First-principles data

Within r²SCAN, N<sub>O</sub> in rhombohedral LaAlO<sub>3</sub> (C1-symmetric defect with net charge +3) is found to have a mean separation of the defect's nitrogen atom from 2 neighbouring oxygen atoms of 1.481 angstrom and a total spin magnetic moment of 0 Bohr magnetons.

Within RPBE at r2SCAN's lattice, Sr<sub>Hf</sub>–N<sub>O</sub> in HfZrO<sub>4</sub> (hafnium zirconium oxide) (No. 7) (polar o-phase, alternating Hf/Zr (001) layers, q = +2, 3-coordinate O site, defect point group C1) is found to have a mean separation of the defect's nitrogen atom from 2 neighbouring oxygen atoms of 1.360 angstrom.